Computed values

elementary step CHCCCHCCO* + * → CHCCCHC* + CO* on Ir(100); harmonic transition-state theory on rev-vdW-DF2 (remark: this method missed its lab check on barriers); lg(k_fwd/s⁻¹) at 200 °C 7.6; lg(k_fwd/s⁻¹) at 300 °C 8.6; lg(k_fwd/s⁻¹) at 400 °C 9.4; log10 of the reverse reaction rate per site in s⁻¹ at unit coverages and 300 °C 4.5
H₂O(ad) → OH(ad) + H(ad) on Cp/Rh(111) (Cp precoverage 1.9 × 10¹⁴ cm⁻²), 1.57 nm² cell; harmonic transition-state theory on rev-vdW-DF2 (remark: this method missed its lab check on clean surfaces' barriers); lg(k_fwd/s⁻¹) at 200 °C 5.3; lg(k_fwd/s⁻¹) at 300 °C 6.4; lg(k_fwd/s⁻¹) at 400 °C 7.1; log10 of the reverse reaction rate per site in s⁻¹ at unit coverages and 300 °C 6.7; log10(reaction probability per collision from the gas) at 300 °C, site blocking by the layer ignored -4.4